DFT results

We ran scalar-relativistic r²SCAN on the Na + In system (two neutral atoms in free space) (lowest electronic state found) and found that its HOMO level at 1.1 Å separation is -4.27 eV, its HOMO level at 1.2 Å separation is -4.01 eV, its HOMO level at 1.3 Å separation is -3.84 eV, its HOMO level at 1.4 Å separation is -3.71 eV, its HOMO level at 1.5 Å separation is -3.60 eV and its HOMO level at 1.6 Å separation is -3.50 eV.

When an isolated pair of neutral Ir and Au atoms (lowest electronic state found) is calculated with scalar-relativistic r²SCAN, the HOMO level at 1.6 Å separation is -4.70 eV, the HOMO level at 1.8 Å separation is -4.86 eV, the HOMO level at 2 Å separation is -4.74 eV, the HOMO level at 2.2 Å separation is -4.94 eV and the HOMO level at 2.4 Å separation is -5.09 eV.

When the Ga + Nb system (two neutral atoms in free space) (lowest electronic state found) is calculated with scalar-relativistic r²SCAN, the HOMO level at 0.7 Å separation is -3.83 eV, the HOMO level at 0.8 Å separation is -3.91 eV, the HOMO level at 0.9 Å separation is -4.28 eV, the HOMO level at 1 Å separation is -4.35 eV, the HOMO level at 1.1 Å separation is -4.41 eV and the HOMO level at 1.2 Å separation is -4.28 eV.

When an isolated pair of neutral Br and Nb atoms (lowest electronic state found) is calculated with scalar-relativistic r²SCAN, the HOMO level at 2.2 Å separation is -4.01 eV.

When the S + Rh system (two neutral atoms in free space) (lowest electronic state found) is calculated with scalar-relativistic r²SCAN, the HOMO level at 1.2 Å separation is -5.03 eV, the HOMO level at 1.3 Å separation is -4.89 eV, the HOMO level at 1.4 Å separation is -4.86 eV, the HOMO level at 1.5 Å separation is -4.92 eV, the HOMO level at 1.6 Å separation is -5.03 eV and the HOMO level at 1.8 Å separation is -5.13 eV.

We ran scalar-relativistic r²SCAN on an isolated pair of neutral Ne and V atoms (lowest electronic state found) and found that its HOMO level at 0.125 Å separation is -5.00 eV, its HOMO level at 0.15 Å separation is -4.88 eV, its HOMO level at 0.2 Å separation is -3.01 eV, its HOMO level at 0.25 Å separation is -2.67 eV, its HOMO level at 0.3 Å separation is -2.81 eV and its HOMO level at 0.35 Å separation is -3.08 eV.

When the Li + Mn system (two neutral atoms in free space) (lowest electronic state found) is calculated with scalar-relativistic r²SCAN, the HOMO level at 1.3 Å separation is -4.44 eV, the HOMO level at 1.4 Å separation is -4.32 eV, the HOMO level at 1.5 Å separation is -4.04 eV, the HOMO level at 1.6 Å separation is -3.71 eV, the HOMO level at 1.8 Å separation is -3.16 eV and the HOMO level at 2 Å separation is -2.78 eV.

We ran scalar-relativistic r²SCAN on the He + Te system (two neutral atoms in free space) (lowest electronic state found) and found that its HOMO level at 0.35 Å separation is -7.60 eV, its HOMO level at 0.4 Å separation is -7.67 eV, its HOMO level at 0.45 Å separation is -7.70 eV, its HOMO level at 0.5 Å separation is -7.66 eV, its HOMO level at 0.6 Å separation is -7.35 eV and its HOMO level at 0.7 Å separation is -6.96 eV.

When an isolated pair of neutral Br and Sn atoms (lowest electronic state found) is calculated with scalar-relativistic r²SCAN, the HOMO level at 0.7 Å separation is -2.68 eV, the HOMO level at 0.8 Å separation is -2.50 eV, the HOMO level at 0.9 Å separation is -2.44 eV, the HOMO level at 1 Å separation is -2.51 eV, the HOMO level at 1.1 Å separation is -2.61 eV and the HOMO level at 1.2 Å separation is -2.70 eV.

When an isolated pair of neutral Mg and I atoms (lowest electronic state found) is calculated with scalar-relativistic r²SCAN, the HOMO level at 0.5 Å separation is -2.58 eV, the HOMO level at 0.6 Å separation is -3.26 eV, the HOMO level at 0.7 Å separation is -2.46 eV, the HOMO level at 0.8 Å separation is -2.52 eV, the HOMO level at 0.9 Å separation is -2.73 eV and the HOMO level at 1 Å separation is -2.85 eV.

We ran scalar-relativistic r²SCAN on the Ca + Ni system (two neutral atoms in free space) (lowest electronic state found) and found that its HOMO level at 0.5 Å separation is -3.60 eV, its HOMO level at 0.6 Å separation is -2.85 eV, its HOMO level at 0.7 Å separation is -3.72 eV, its HOMO level at 0.8 Å separation is -3.99 eV, its HOMO level at 0.9 Å separation is -3.89 eV and its HOMO level at 1 Å separation is -3.74 eV.

When an isolated pair of neutral Si and Sn atoms (lowest electronic state found) is calculated with scalar-relativistic r²SCAN, the HOMO level at 1.3 Å separation is -6.69 eV, the HOMO level at 1.4 Å separation is -6.49 eV, the HOMO level at 1.5 Å separation is -6.28 eV, the HOMO level at 1.6 Å separation is -6.08 eV, the HOMO level at 1.8 Å separation is -5.71 eV and the HOMO level at 2 Å separation is -5.36 eV.

We ran scalar-relativistic r²SCAN on the Sr + Y system (two neutral atoms in free space) (lowest electronic state found) and found that its HOMO level at 2.2 Å separation is -2.56 eV, its HOMO level at 2.4 Å separation is -2.57 eV, its HOMO level at 2.6 Å separation is -2.82 eV, its HOMO level at 2.8 Å separation is -2.98 eV and its HOMO level at 3 Å separation is -3.07 eV.

When the S + Pb system (two neutral atoms in free space) (lowest electronic state found) is calculated with scalar-relativistic r²SCAN, the HOMO level at 0.7 Å separation is -3.62 eV, the HOMO level at 0.8 Å separation is -3.36 eV, the HOMO level at 0.9 Å separation is -3.45 eV, the HOMO level at 1 Å separation is -3.67 eV, the HOMO level at 1.1 Å separation is -3.89 eV and the HOMO level at 1.2 Å separation is -4.11 eV.

When the Sc + Lu system (two neutral atoms in free space) (lowest electronic state found) is calculated with scalar-relativistic r²SCAN, the HOMO level at 0.3 Å separation is -4.57 eV, the HOMO level at 0.35 Å separation is -4.39 eV, the HOMO level at 0.4 Å separation is -5.32 eV, the HOMO level at 0.45 Å separation is -5.10 eV, the HOMO level at 0.5 Å separation is -5.00 eV and the HOMO level at 0.6 Å separation is -4.92 eV.

When the H + K system (two neutral atoms in free space) (lowest electronic state found) is calculated with scalar-relativistic r²SCAN, the HOMO level at 1.2 Å separation is -3.06 eV, the HOMO level at 1.3 Å separation is -3.18 eV, the HOMO level at 1.4 Å separation is -3.28 eV, the HOMO level at 1.5 Å separation is -3.37 eV, the HOMO level at 1.6 Å separation is -3.43 eV and the HOMO level at 1.8 Å separation is -3.48 eV.